Simulation summary

C at the Σ13 symmetric tilt grain boundary of bcc W with boundary plane (510) and tilt axis [001] (0.77 nm² per solute atom) was studied in DFT (PBEsol) (remark: the same calculation in r2SCAN missed its lab check), where its E_seg,min (from a bulk W interstitial site, negative if bound) equals -3.06 eV.
The point defect Ti_{Y} in cubic yttrium oxide (minimum-energy configuration at every charge state) was studied in DD-r²SCAN (remark: not checked against measurements), where its (0/1+) defect level above the top of the valence band equals 4.22 eV, its d(E_T − E_V)/dp, +1/0 level equals 30 meV/GPa and its pressure coefficient of E_C − ε(+1/0) equals -1 meV/GPa.
Rh (rhodium) [Fm-3m] (compressed along the [110] axis, cell otherwise free to relax) was studied in r2SCAN meta-GGA, where its d(Rh–Rh) of the most stretched bond at a compressive strain of 0% equals 2.687 Å, its d(Rh–Rh) of the most stretched bond at a compressive strain of 0.8% equals 2.687 Å, its d(Rh–Rh) of the most stretched bond at a compressive strain of 2% equals 2.686 Å, its d(Rh–Rh) of the most stretched bond at a compressive strain of 4% equals 2.685 Å, its d(Rh–Rh) of the most stretched bond at a compressive strain of 6% equals 2.686 Å and its d(Rh–Rh) of the most stretched bond at a compressive strain of 8% equals 2.690 Å.
Within r2SCAN meta-GGA, magnesium and hafnium co-doped GaN, hexagonal BN-like polymorph with planarity enforced, 8.33% and 8.33% of cation sites respectively (on a wurtzite-phase (0001) template at -2% epitaxial strain, single quasirandom Ga40Mg4Hf4N48 supercell) (remark: not checked against measurements) is found to have an energy relative to the wurtzite film of 538.4 meV per formula unit.
a single Hf adatom at a close-packed step of fcc Co(100) was studied in r²SCAN+rVV10 (remark: this method missed its lab check on barriers; the adatom is metastable, as it's lower once it enters or rearranges the surface), where its migration barrier on the upper terrace, by hopping equals 0.350 eV, its ledge diffusion barrier, hopping at the foot of the step equals 0.171 eV, its activation energy for hopping down over the step edge, starting at the upper edge equals 0.950 eV, its Schwoebel barrier for hopping over the step edge (descent saddle less terrace saddle) equals 0.670 eV, its step-down diffusion barrier via atomic exchange, relative to the upper-edge site equals 0.531 eV and its Ehrlich-Schwoebel (ES) barrier, exchange mechanism, as descent saddle minus terrace saddle equals 0.251 eV.
Within DFT-LDA, a rutile-based superlattice of TiO2 and SnO2 layered parallel to the (100) plane (alternating 7 and 1 cation planes, zero stress, space group P2/m, ideal rutile axes) (remark: the same calculation in PBEsol on the r2SCAN+rVV10 structure missed its lab check; the rutile cell can't hold a distortion that may lower it) is found to have an optical dielectric constant along the a axis of 6.80, an ion-clamped dielectric constant along b of 6.98 and an electronic (ion-clamped) permittivity along c of 8.25.
The reaction O-WCl4* + NH3 → O-WCl3(NH2)* + HCl (co-reactant's ligand exchange; following O-H* + WCl5 → O-WCl4* + HCl; the grafted W is bonded to one O and one OH of the surface) on α-cristobalite SiO2(101) with 4.9 Q3 silanols (single Si-OH) per nm² (A = 1.63 nm² per surface cell) was studied in r²SCAN+rVV10 (remark: this method missed its lab check on barriers; a lower path may exist; the saddle may be that of another motion), where its energy barrier measured from the adsorbed state equals 1.67 eV, its E_TS relative to separated reactants equals -0.01 eV, its reverse activation energy from the adsorbed products equals 0.32 eV and its overall energy barrier including desorption (largest rise from any state to a later one) equals 1.85 eV.
Within r²SCAN+rVV10, one Pd adatom on a bare (010)-oriented NiSi surface (Pnma cell with its shortest axis along b) (remark: this method missed its lab check on barriers; a lower route may have been missed; the thin slab distorts; the surface is metastable, as it has a lower form) is found to have a second-lowest directional hopping barrier for surface diffusion of 1.806 eV.
Y on Hf's site next to interstitial Cu in monoclinic HfO2 [P21/c] (charge +1, spin 1/2, about C1 symmetry, nucleus: O with 1 Cu at 1.90 Å, 2 Hf at 2.13 to 2.14 Å and 1 Y at 2.30 Å, 1.9 Å from the atom with the most spin) was studied in DD-PBE0 on HSE06 geometries, where its isotropic part of the ¹⁷O hyperfine tensor equals -30.1 MHz, its uniaxial hyperfine constant b of the oxygen-17 nucleus (A∥ = a + 2b) equals -16.9 MHz and its Voronoi spin population of the atom equals 0.093 electrons.
An N atom (in C2H6N; bonded to 2 C, and to Si of the surface) of reacted ZrCp(NMe2)3 (split into C9H17FN2Zr (with F from the slab, on F) and C2H6N (on Si)) on F-covered Si(100)-p(2×1) with all dimers doubly occupied (one F per dimer Si) (surface coverage 0.85 nm⁻²) was studied in r²SCAN ΔSCF on r²SCAN+rVV10 geometries (remark: its lab check passed, but had no case like this; other products may be lower), where its N 1s core-level binding energy (CLBE, from the surface's pre-adsorption vacuum level, aligned to one measured peak) equals 404.00 eV.
rock salt-type GaN:Ca,Sn (4.17% Ca, 4.17% Sn, relative to all cations) (fully relaxed Ga44Ca2Sn2N48 supercell, one special quasi-random structure) was studied in HSE06 on r²SCAN+rVV10 geometries (remark: the same calculation in r2SCAN+rVV10 missed its lab check), where its relative energy with respect to the wurtzite phase equals 851.0 meV per formula unit.
Within r²SCAN+rVV10, the reaction W-O + HCl → W-Cl + H-O of one molecule with one W-O bond in vitreous WO3 (in the final state of the reaction at W in 4-fold O coordination, cleaving a typical 1.81 Å bond to O that linked 2 W at an angle of 124°) (remark: a learned potential made the glass; its cells are open ones, with large voids; the attacked bond doesn't fully break) is found to have a Bader atomic charge Q of the attacked tungsten centre of 2.87 e, a Bader charge on the leaving O atom of -1.26 e, a Bader charge on the Cl atom of the molecule of -0.50 e and a Bader charge q(H) of the transferred atom of 0.68 e.
Within RPBE//rev-vdW-DF2, the reaction Al(CH3CH(CH2)CH3)Cl2* → AlCl2* + CH3CH(CH2)CH3* on Al/Cu-terminated η2-CuAl(001) (axes b < c < a) (remark: this method puts whole depositions too far uphill) is found to have a surface reaction energy ΔE, each adsorbate in its own cell of 0.40 eV.
Interstitial H (1.8 Å into the amorphous HfO2 from the electrode's outer plane; nearest its centre are H at 0.0 Å, Ta at 1.8 Å and Hf at 2.0 Å) in a stack of amorphous HfO2 sandwiched between TaN(001) electrodes with 4.8 additional O atoms/nm² was studied in PBEsol on r²SCAN geometries (remark: atoms' shifts narrowly missed their lab check; one small model of the interface; the stack has a lower, rebuilt form), where its defect-induced initial-state N 1s CLS of a single atom at 3.6 Å from the centre of the defect equals -0.08 eV, its initial-state ΔBE(O 1s) due to the defect (single atom, lower ΔBE of 2 site types 3.6 Å from defect center) equals -0.25 eV and its mean initial-state O 1s core-electron binding energy shift (ΔCEBE) induced by the defect on 2 atoms lying 3.6 Å from its centre, the higher in value of 2 classes at that radius equals -0.11 eV.
An O atom (neighbours Ga at 1.87 Å (which has 4 O), Ga at 1.92 Å (4 O), Ga at 2.12 Å (5 O); 3.95 Å from the defect) at an O vacancy (charge +2; the missing O was bonded to 1 In and 2 Ga; nearest metals Ga at 2.4 Å, In at 2.5 Å, Ga at 2.9 Å, Ga at 2.9 Å and Ga at 3.3 Å) in In-Ga-Zn oxide (amorphous, 1:4:1 metal atomic ratio) (1 eV line broadening, absolute energy scale set by the measured peak of ZnO) was studied in r²SCAN with half a core hole (remark: such values missed their lab check; a learned potential made the glass), where its O K-edge absorption onset at a cross section of 0.25 Mb equals 531.80 eV, its O K-edge XAS centroid (528–548 eV) equals 538.99 eV, its photon energy of the 1st of 3 absorption maxima at the oxygen K edge equals 535.0 eV, its O K-edge XAS peak position (peak 2 of 3) equals 538.1 eV and its O K-edge photoabsorption peak location (no. 3 of 3) equals 541.1 eV.
H_{i}–Si_{As} in zinc-blende boron arsenide (charge 0, atom: B with 1 Si at 2.00 Å and 3 As at 2.06 to 2.08 Å, 2.0 Å from the defect) was studied in PBEsol ΔSCF on r²SCAN geometries (remark: such values missed their lab check, which had only other elements; one k-point can split like atoms by about 0.3 eV), where its B 1s BE shift vs. pristine crystal equals -0.51 eV.
Within rev-vdW-DF2, gaseous Cd2Br4, the dimer of CdBr2 (derived from the crystal (space group P63mc, 2 formula units per primitive cell)) is found to have a dipole moment of 0.00 D and a harmonic frequency of the softest vibrational mode of 12 cm^-1.
the (32-51) twin boundary in hcp Zr was studied in r2SCAN meta-GGA (remark: r2SCAN puts another bulk phase lower; may depend on the cell's size), where its site-to-nucleus distance of the largest interstitial site equals 2.29 Å.
the Mo(CO)6* → Mo(CO)5* + CO* step on Si-terminated tetragonal-phase MoSi2(112) at an I pre-coverage of 4.8 nm⁻² (in-plane cell area 1.65 nm²) was studied in harmonic transition-state theory on RPBE//rev-vdW-DF2 (remark: may be too fast, as any rise to the separated fragments isn't counted; the reactant is unbound in this method, so this means little), where its log10 of the forward rate coefficient in s⁻¹ at 200 °C equals -3.9, its log10 of the forward rate coefficient in s⁻¹ at 300 °C equals -1.1 and its log10 of the forward rate coefficient in s⁻¹ at 400 °C equals 0.9.
Within r2SCAN meta-GGA, the point defect O_{i} in monoclinic zirconia (μ_tot(q = +2) = 0 μB, μ_tot(q = +1) = 1 μB) (remark: one charge is never the lowest (negative U); the host also self-traps holes; such barriers missed their lab check, and real ones can be far lower) is found to have a classical h⁺ capture barrier (CCD curve crossing, q_initial = +1) of 0.30 eV.
Within DD-PBE0 on HSE06 geometries, Al_{C}–Al_{C} in diamond (carbon) (q = +1, S = 1/2, approximate Cs symmetry) is found to have an integrated spin density summed over all Al sites of 0.05 electrons and an integrated spin density summed over all C sites of 0.95 electrons.
Within HISS, a Ga dangling bond (backed by three N) with added Br near the interface of SiO2 on the polar faces of GaN (0.7 Å into the GaN from interface 1, the Ga face, (0001), of GaN against SiO2) (remark: one site in one model; shallow levels aren't counted; a lower structure may be missing; the passivant also bonds to other atoms; the passivant doesn't stay bonded at the defect; the defect moves or rebonds away from this site) is found to have a charge state with minimum formation energy at the GaN VBM of 2 e and a stable charge state at the CBM of GaN of 0.00 e.
a parallel WSi2N4 bilayer with the top layer sliding from AbBcBbA BcCaCcB to AbBcBbA CaAbAaC stacking (biaxial strain ε = +2%, site order: bottom to top, uppercase = anion) was studied in optB86b-vdW (remark: not checked against measurements), where its Frenkel-Kontorova shear soliton energy equals 1.649 eV/nm, its tensile domain wall energy (Frenkel-Kontorova model) equals 2.687 eV/nm and its domain wall (DW) width (tensile type, Frenkel-Kontorova estimate) equals 11.07 nm.
the aqueous cleavage of the Ge-Si bond of Ge(SiH3)(OH)2-SiH3 (a cluster model of SiGe) by water (no further explicit waters, etchant at 1 mol/L, direct path with no adduct) was studied in DLPNO-CCSD(T)/CBS//B3LYP-D4 plus ωB97M-V/SMD solvation (remark: this method missed its lab check; the change with temperature is unreliable; ωB97M-V's barriers for Ge and SiGe are far above those from measured etch rates), where its log10(k_Eyring/s⁻¹) per bond at 80 °C in pure water equals -16.8 and its log10(k_Eyring/s⁻¹) per bond at 160 °C in pure water equals -12.1.